rhombohedral In₂Ga₂P₃As (R3m) by GFN1-xTB (tight binding) => average volume per atom 24.3 Å³ per atom
MoReSe₄, sheet, +1.6% uniaxial strain in its plane, at right angles to a shortest lattice vector, other dimensions held by PBE => work function Φ 4.38 eV
rhombohedral MgZnSe₂ (R3m), +1% uniaxial strain along [11-20] by PBEsol => energy relative to the unstrained structure 0.428 meV atom⁻¹, stress along the uniaxial loading direction (positive for tension) 0.564 GPa
tetragonal SrSnBi₂ (I4/mmm), +1.6% uniaxial strain along [110] by PBEsol => average DOS within approximately ±0.2 eV of the Fermi level 0.593 states/eV per atom, energy relative to the unstrained structure 0.897 meV atom⁻¹, stress along the uniaxial loading direction (positive for tension) 0.551 GPa
orthorhombic Y₂Sc₅AlN₈ (C222) by SCAN => enthalpy of formation -1.94 eV atom⁻¹
HfTi3O8 (Pm), +1% biaxial strain in the (001) plane by PBE => electron effective mass m* 1.42 m0
3R-ScAgO₂ by PBEsol => average volume per atom 13.6 Å³ per atom
MoSTe (R3m) by LDA (remark: doubtful: the gap is so narrow that the bands may be inverted) => orientationally averaged effective hole mass (harmonic average) 0.776 m0
rhombohedral InGaN₂ (R3̄m), at 4 GPa by PBEsol => dilatation ΔV/V -1.899 %
Sn3SiO8 (P2/m), at 5 GPa by PBEsol => orientationally averaged effective hole mass (harmonic average) 1.519 m0
monoclinic ScTi₄TaGa₈ (C2/m), -2% uniaxial strain along [001] by PBE => unit-cell edge length a 8.496 Å, b-axis length 6.589 Å, unit cell dimension c 8.336 Å, theoretical density 7.045 g/cc, average nearest-neighbour interatomic distance 2.627 Å, shortest bond length from Ti to its first coordination sphere 2.672 Å
tetragonal SbTe₄ (P4/mcc), +2.4% biaxial strain in the (001) plane by rev-vdW-DF2 (remark: doubtful) => average DOS within approximately ±0.2 eV of the Fermi level 0.558 states/eV per atom, energy relative to the unstrained structure 9.882 meV atom⁻¹